DFT results

When Zn and Zr co-doped wurtzite GaN (8.33% and 8.33% of cation sites, respectively) ((0001) thin film under +2% biaxial strain, one quasirandom Ga40Zn4Zr4N48 supercell, monodomain state) is calculated with LDA (remark: the same calculation in r2SCAN+rVV10 missed its lab check), the piezoelectric constant d33,f of a clamped film (along its normal) is 5.20 pm/V.
When polar orthorhombic (Pca21) Hf0.5Zr0.5O2 with La on 9.38% of the cation sites and V on 9.38% of the cation sites (unstressed, one Hf13Zr13La3V3O64 special quasi-random structure, single-domain, long axis labelled 1, positive 3 along the polarization relative to the fluorite parent phase) is calculated with PBEsol (remark: not checked against measurements; the polar phase is strongly distorted; functionals disagree widely), the piezoelectric constant d33,f of a clamped film (along c) is -15.03 pm/V.